First-principles data

At the GGA-PBEsol level, the (100) facet of Sr2ZrTiO6 (space group I4/m) (8.4 Å film) shows a calculated energy gap of 3.0 eV. According to HSE06@PBE, the (010) facet of GaAl3PAs3 (space group Cm) (10.0 Å film) has a calculated energy gap of 1.5 eV. At the GGA-PBE level, the (10-10) facet of wurtzite gallium arsenide (13.9 Å film) shows a calculated energy gap of 1.0 eV. As measured, bulk GaAs (phase not stated) has a band gap of 1.43 eV (near room temperature). At the GGA-PBEsol level, the (100) facet of PtNiGeSi (space group P21) (9.7 Å film) shows a calculated energy gap of 0.0 eV.